Simulation summary

## Ag2MnSiS4 [I-4]
r2SCAN results
maximum longitudinal piezoelectric strain coefficient: 9.0 pC/N
maximum longitudinal piezoelectric stress coefficient: 0.34 C/m²
maximum e31,f: 0.44 C/m²
hydrostatic piezoelectric coefficient dh: 0.0 pC/N
max. piezoelectric shear coefficient d_shear: 20.3 pC/N

## Gd3Y13O24 [P1]
r2SCAN results
maximum longitudinal piezoelectric strain coefficient: 0.2 pC/N
maximum longitudinal piezoelectric stress coefficient: 0.04 C/m²
maximum e31,f: 0.01 C/m²
hydrostatic piezoelectric coefficient dh: 0.2 pC/N
max. piezoelectric shear coefficient d_shear: 0.2 pC/N

## Na4CoO3 [Cc]
r2SCAN+U results
maximum longitudinal piezoelectric strain coefficient: 14.21 pC/N
maximum longitudinal piezoelectric stress coefficient: 0.85 C/m²
maximum e31,f: 0.64 C/m²
hydrostatic piezoelectric coefficient dh: 6.4 pC/N
max. piezoelectric shear coefficient d_shear: 16.5 pC/N

## Gd3FeO6 [Cmc2_1]
r2SCAN results
maximum longitudinal piezoelectric strain coefficient: 2.0 pC/N
maximum longitudinal piezoelectric stress coefficient: 0.22 C/m²
maximum e31,f: 0.28 C/m²
hydrostatic piezoelectric coefficient dh: 0.343 pC/N
minimum principal piezoelectric strain coefficient for a field along the polar axis: -1.3 pC/N
max. piezoelectric shear coefficient d_shear: 4.6 pC/N

## MgMnCr4O8 [F-43m]
r2SCAN+U results
maximum longitudinal piezoelectric strain coefficient: 0.2 pC/N
maximum longitudinal piezoelectric stress coefficient: 0.03 C/m²
maximum e31,f: 0.03 C/m²
hydrostatic piezoelectric coefficient dh: 0.0 pC/N
max. piezoelectric shear coefficient d_shear: 0.289 pC/N

## Gd3AlO6 [Cmc2_1]
r2SCAN results
maximum longitudinal piezoelectric strain coefficient: 2.3 pC/N
maximum longitudinal piezoelectric stress coefficient: 0.22 C/m²
maximum e31,f: 0.43 C/m²
hydrostatic piezoelectric coefficient dh: 1.1 pC/N
minimum principal piezoelectric strain coefficient for a field along the polar axis: -1.32 pC/N
max. piezoelectric shear coefficient d_shear: 5.7 pC/N

## Ni2Mo3O8 [P6_3mc]
r2SCAN+U results
maximum longitudinal piezoelectric strain coefficient: 7.1 pC/N
maximum longitudinal piezoelectric stress coefficient: 0.54 C/m²
maximum e31,f: 0.79 C/m²
hydrostatic piezoelectric coefficient dh: 1.1 pC/N
minimum principal piezoelectric strain coefficient for a field along the polar axis: 0.32 pC/N
max. piezoelectric shear coefficient d_shear: 17.9 pC/N